Q: What does r²SCAN give for Sr2Zn2SiN4 in P-1?
A: The total magnetic moment per atom is 0.0 μB per atom.

Task: estimate the r²SCAN result for TiPtCu2 in Pmmn.
Answer: total magnetic moment per atom 0.0 μB per atom

Task: estimate the r²SCAN result for tetragonal SnPdCoSc in P4/nmm (remark: the magnetic order is undecided).
Answer: total magnetic moment per atom 0.3 μB per atom

Task: estimate the r²SCAN+rVV10 result for Pb3CdTeSe3 in Pm-3m.
Answer: total magnetic moment per atom 0.0 μB per atom

Task: estimate the r²SCAN+rVV10 result for Zn3SnO in Pm-3m.
Answer: total magnetic moment per atom 0.0 μB per atom

Task: estimate the r²SCAN result for orthorhombic Sc$_3$CaO$_5$ in Cmcm.
Answer: total magnetic moment per atom 0.0 μB per atom

Task: estimate the r²SCAN+rVV10 result for trigonal Hf$_2$CoSe$_6$ in P-31m.
Answer: total magnetic moment per atom 0.0 μB per atom

Q: What does r²SCAN give for monoclinic Ga$_7$C in C2/m?
A: The total magnetic moment per atom is 0.0 μB per atom.

Q: What does HSE06 give for tetragonal Fe$_2$CuO$_4$ in I4$_1$/amd?
A: The total magnetic moment per atom is 1.3 μB per atom.
In the lab, Fe2CuO4 (phase not stated) shows a saturation moment per atom of 0.186 μB (0 K, annealed at 360 °C).

Task: estimate the r²SCAN result for orthorhombic PtRh$_2$La$_3$ in Pnma.
Answer: total magnetic moment per atom 0.0 μB per atom

Task: estimate the r²SCAN+rVV10 result for cubic PbCsH$_3$ in Pm-3m.
Answer: total magnetic moment per atom 0.0 μB per atom

Q: What does r²SCAN+rVV10 give for monoclinic Y$_2$Te$_2$S in C2/m?
A: The total magnetic moment per atom is 0.0 μB per atom.